[r2SCAN] MgBe3Se4 (space group P-43m): formation energy from the elements = -1.00 eV per atom
[r2SCAN] BaSrBi2B2S8 (space group Cm): mean atomic volume = 24.7 Å³ per atom
[LDA] greenockite (cadmium sulphide), (11-20) in-plane biaxial strain of +1%: elastic strain energy = 1.262 meV per atom, mean in-plane normal stress in the tension-positive convention = 0.849 GPa
[r2SCAN] TlInZnSiTe4 (space group I222): hole eff. mass (directional harmonic avg.) = 0.470 mₑ, max. Γ phonon freq. (computed cell) = 345.8 1/cm